compound	space group	system	functional	⁶⁹Ga nuclear quadrupole coupling eQV_zz/h [MHz]	net spin within the atom's Voronoi cell [electrons]
GaN	-	(Be_Ga + Mg_Ga) complex, charge -1, spin 1/2, about C1 symmetry, nucleus: Ga with 4 N at 1.94 to 1.96 Å, 1.96 Å from the atom with the most spin	r²SCAN on HSE06 geometries	5.73	-0.007
β-Ga2O3	No. 12	point defect Os_Ga, charge +1, spin 1, on the Ga site with 6 O at a mean 2.00 Å, about Cs symmetry, nucleus: Ga with 4 O at 1.82 to 1.90 Å, 3.36 Å from the atom with the most spin	r²SCAN on HSE06 geometries	21.1	0.007